PaPdP2 (I4/mmm) was studied in DFT (r2SCAN), where its states at the Fermi level per eV per atom of its element (Pa 6d) equals 0.089, its states at the Fermi level per eV per atom of its element (Pa 5f) equals 0.63, its states at the Fermi level per eV per atom of its element (Pd 4d) equals 0.13 and its states at the Fermi level per eV per atom of its element (P 3p) equals 0.14.

ThCr2Si2-type BaNi2As2 was studied in DFT (r2SCAN), where its resistivity times mean free path along worst axis equals 31.3 ×10⁻¹⁶ Ω m².

Nb4SiB (P4/mcc) was studied in DFT (r2SCAN), where its nearest neighbours (Nb–B) equals 2.45 Å and its nearest neighbours (Si–Si) equals 2.51 Å.

Sc3Cu4Zn2 (C2/m) was studied in DFT (r2SCAN), where its states at the Fermi level equals 0.59 per eV per atom.

Na2GeSe3 (P2_1/c) was studied in r²SCAN+rVV10, where its energy of formation equals -0.89 eV per atom.

Within DFT (r2SCAN), Ce2AgS4 (Fdd2) is found to have a states at the Fermi level of 1.06 per eV per atom.

BaLaRh2N2 (P-4m2) was studied in DFT (r2SCAN), where its volume equals 19.3 Å³ per atom.

Within r²SCAN shifted to the HSE06 gap, Sm2SiO4Te (Pbcm) is found to have a refractive index at long wavelengths of 2.36, an electronic permittivity of 5.56, a refractive index at 589 nm of 2.50, a birefringence at long wavelengths of 0.052, a birefringence at 589 nm of 0.091 and a Abbe number of 12.

La5Ru2Ag2 (Cmce) was studied in DFT (r2SCAN), where its mean Bader charge (La) equals 1.14 e, its mean Bader charge (Ru) equals -1.65 e and its mean Bader charge (Ag) equals -1.20 e.

SrLa3O4Se3 (Amm2) was studied in DFT (r2SCAN), where its field gradient Vzz (Sr) equals -3.79 ×10²¹ V/m², its field gradient's asymmetry (Sr) equals 0.39, its quadrupole coupling size (Sr) equals 28.0 MHz and its highest NQR line (Sr) equals 4.60 MHz.

Within DFT (r2SCAN), CeWO5 (C2/c) is found to have an electron density of states mass of 5.0 m_e, an effective density of conduction states at 300 K of 2.8e+20 per cm³, a distance to the next conduction band of 0.14 eV, a hole mass of 2.3 m_e, a hole density of states mass of 2.5 m_e and an effective density of valence states at 300 K of 9.7e+19 per cm³.

Within DFT (r2SCAN), Mg3Rh2Zn (Cmmm) is found to have an interband ε2 (3 eV) of 8.5 and an interband ε2 (5 eV) of 3.6.

Within DFT (r2SCAN), La2Zn7In (P-4m2) is found to have a colour CIELAB (L*) of 79, a colour CIELAB (a*) of -2, a colour CIELAB (b*) of 3 and a colour CIELAB (C*) of 3.

CsK2MnCl5 (I4/mcm) was studied in hybrid DFT (HSE06), where its sizes of the largest moments within atomic spheres (Mn) equals 4.31 μB.

Within DFT (r2SCAN), Pd2AgAl3 (P4/mmm) is found to have an electrons per atom (filled shells, Pd 4d) of 9.4, a band centre from the Fermi level (filled shells, Pd 4d) of -4.26 eV, an electrons per atom (filled shells, Ag 4d) of 9.7, a band centre from the Fermi level (filled shells, Ag 4d) of -6.19 eV, an electrons per atom (filled shells, Al 3p) of 2.3 and a band centre from the Fermi level (filled shells, Al 3p) of -4.37 eV.

MoSBr (F-43m) was studied in DFT (r2SCAN), where its mean Bader charge (Mo) equals 1.21 e, its mean Bader charge (S) equals -0.69 e and its mean Bader charge (Br) equals -0.52 e.

Within DFT (r2SCAN), Cd3NpO6 (R-3) is found to have an electron density of states mass of 16 m_e, an effective density of conduction states at 300 K of 1.7e+21 per cm³, a distance to the next conduction band of its spin of 0.00 eV, a distance to the conduction bottom of the other spin of 0.04 eV, a hole density of states mass of 24 m_e and an effective density of valence states at 300 K of 2.9e+21 per cm³.

barium nickel vanadate (R-3) was studied in r²SCAN+U shifted to the HSE06 gap, where its onset of direct absorption at 1 per μm equals 4.20 eV, its theoretical onset above band gap equals 0.00 eV, its onset of direct absorption at 10 per μm equals 4.57 eV, its direct absorption at 589 nm equals 0.00 per μm and its efficiency of an ideal solar cell 0.5 μm thick by direct absorption equals 0.0 %.

K5LiAs2 (P6_3/mmc) was studied in r²SCAN+rVV10, where its theoretical band gap equals 0.62 eV.

Within hybrid DFT (HSE06), Sr2Cr2O7 (C2/m) is found to have a theoretical least direct gap of 2.24 eV.

Mg5Pt4Sn (P4/mmm) was studied in DFT (r2SCAN) (remark: metallic, and in good metals electrons carry most of the heat), where its bulk over shear modulus equals 3.19, its longitudinal sound speed equals 3.75 km/s, its transverse sound speed equals 1.76 km/s, its mean sound speed equals 1.98 km/s, its Debye temperature equals 230 K and its minimum lattice thermal conductivity equals 0.61 W/(m K).

Na2CeGeSe4 (P2/m) was studied in r²SCAN+rVV10, where its distance to the next valence band equals 0.82 eV.

PaSe2BrCl (P-1) was studied in hybrid DFT (HSE06), where its theoretical least direct gap equals 1.99 eV.

Cu6Zn3Ga (P2_1/m) was studied in DFT (r2SCAN), where its shear modulus equals 44.5 GPa, its Young's modulus equals 120 GPa, its Poisson ratio equals 0.36, its density equals 8.70 g/cm³, its hydrostatic bulk modulus equals 139 GPa and its universal anisotropy index equals 3.9.